At the DFT-r2SCAN level, helium trapped by the molybdenum vacancy in Mo3 Si1 (Pm-3n) (He coordination: 2 Mo + 4 Si) shows a partial charge on helium from Bader analysis of -0.10 e and a Bader atomic volume of helium of 5.0 Å^3.
According to HSE06 on r2SCAN+rVV10 geometries, polar Pca2₁ ZrO2 with cation-site fractions of 3.12% Ge and 3.12% Ti (fully relaxed, one Zr30GeTiO64 SQS, uniform shift-across (SA) switching path through Pbcm, O passing through the cation planes) has a computed VBM–CBM gap (at the transition state) of 4.82 eV.
At the LAK on r2SCAN geometries level, a Zn atom (bonded to 4 O; 3.78 Å from the defect) at an O vacancy (charge 0; the missing O was bonded to 2 Ga and 2 Zn; nearest metals Ga at 1.5 Å, Zn at 1.6 Å, Zn at 2.3 Å, Ga at 2.7 Å and Ga at 3.5 Å) in amorphous In-Ga-Zn oxide (In:Ga:Zn = 1:3:6) (remark: such values missed their lab check; a learned potential made the glass) shows a ⁶⁷Zn quadrupole coupling constant (C_Q) of -14.2 MHz.
At the DFT-HSE06 level, Zr on Al's site next to a vacancy of Al in wurtzite AlN (P63mc) (charge -1, spin 1/2, about C1 symmetry, nucleus: Al with 4 N at 1.88 to 1.90 Å, 4.6 Å from the atom with the most spin) (remark: the isotropic part lacks core polarization) shows a ²⁷Al principal hyperfine constant A_ii (smallest in magnitude) of 4.28 MHz, an intermediate-magnitude principal component of A(²⁷Al) of 4.30 MHz and a largest-magnitude principal value of the ²⁷Al hyperfine tensor of 7.62 MHz.
According to RPBE//r2SCAN+rVV10, the reaction N-SiH2(NHtBu)* + H → N-SiH(NHtBu)* + H2 (hydrogen abstraction by a radical; following N-H* + SiH2(NHtBu)2 → N-SiH2(NHtBu)* + tBuNH2; the grafted Si is bonded to one NH of the surface) on β-Si3N4(0001) surface with 6.0 NH2/nm² and 6.0 NH/nm² (1.50 nm² supercell) (remark: not checked against measurements) has a final-state energy with the by-product desorbed, referenced to the isolated reactants of -0.72 eV, a reaction energy ΔE at the best site sampled, with reactants and products at infinite separation of -0.97 eV, an energy of the adsorbed products relative to the separated reactants, prior to desorption of -0.72 eV and a ΔE for desorption of the volatile product of 0.00 eV.
At the rev-vdW-DF2 level, SiH2Br2* → SiHBr2* + H* on W(110) (remark: this method missed its lab check; it probably has a faster way to split; the saddle is mainly another motion than the bond's breaking; further bonds break past the saddle) shows an intrinsic activation energy of the surface step, from the adsorbed reactant of 0.13 eV and a transition-state level on the energy profile, with the gas-phase reactant as zero of -2.75 eV.
At the r2SCAN+rVV10 level, Si on S's site in stibnite Sb2S3 (Pnma) (on the 4c site with 3 Sb neighbours at a mean 2.75 Å) shows a nearest-neighbour Si–S distance, charge state +4 of 2.14 Å, a Si dopant offset from the lattice site at q = +4 of 2.36 Å, a nearest-neighbour Si–S distance, charge state 0 of 2.25 Å, a Si dopant offset from the lattice site at q = 0 of 0.70 Å, a nearest-neighbour Si–Sb distance, charge state -2 of 2.64 Å and a Si dopant offset from the lattice site at q = -2 of 0.23 Å.
According to TASK, a regular Si atom (as a self-trapping site) near the interface of HfO2/SiO2 on Si(001) (model 2) (O-coordinated site (CN = 4) in a-HfO2, d = 0.5 Å from interface 2, the first SiO2/HfO2 junction) (remark: one site in one model; shallow levels aren't counted) has a stable charge q for E_V ≤ E_F ≤ E_C of Si of 0.00 e.
At the DFT-r2SCAN level, the twin boundary on (50-51) in WC-type TaN (remark: not checked against measurements) shows a W_sep (perfect crystal, cleaved on the boundary planes) of 7.08 J m-2.
At the DFT-HSE06 level, Zn_Al–Zn_Al in sapphire (Al2O3) (charge +1, spin 3/2, about C1 symmetry, nucleus: O with 3 Al at 1.88 to 2.01 Å and 1 Zn at 2.08 Å, 2.78 Å from the atom with the most spin) (remark: the ground state is unsure) shows an isotropic part of the ¹⁷O hyperfine tensor of -11.9 MHz, an axial component of the ¹⁷O hyperfine tensor, (A∥ − A_iso)/2 of -18.1 MHz, a ¹⁷O quadrupole coupling constant of -5.61 MHz, an EFG asymmetry (V_xx − V_yy)/V_zz of 0.42, an atomic spin population (Voronoi partitioning) of 0.327 electrons and a s contribution to the site's PAW-sphere spin magnetisation of 0.007 electrons.
At the r2SCAN with half a core hole level, an O atom (neighbours Ga at 1.90 Å (which has 4 O), Ga at 2.02 Å (6 O), In at 2.08 Å (5 O), In at 2.49 Å (6 O)) in amorphous indium gallium oxide with an atomic In:Ga ratio of 1:2 (pristine structure from quench run 6, 1 eV line broadening, absolute energy scale set by the measured peak of ZnO) (remark: such values missed their lab check; a learned potential made the glass) shows an oxygen K-edge photoabsorption onset (defined by σ reaching 0.25 Mb) of 532.36 eV, an absorption-weighted mean photon energy ⟨E⟩ at the O K edge from 528 to 548 eV of 539.02 eV, an O K-edge XAS peak position (1st of 3 peaks) of 534.6 eV, an energy of the 2nd of 3 maxima in the oxygen K-edge X-ray absorption spectrum of 536.3 eV and a position of the 3rd of 3 oxygen K-edge X-ray absorption peaks of 538.8 eV.
At the LAK on r2SCAN geometries level, an O atom (bonded to 3 Ga; 3.97 Å from the defect) at interstitial H (charge -1; as H on metal; nearest metals Ga at 1.6 Å, Ga at 2.0 Å, Ga at 2.7 Å, Ga at 2.9 Å and Ga at 2.9 Å) in Ga2O3 in the amorphous phase (remark: such values missed their lab check; a learned potential made the glass; usually not the lowest form at this charge) shows a nuclear quadrupole coupling constant C_Q of ¹⁷O of 5.36 MHz.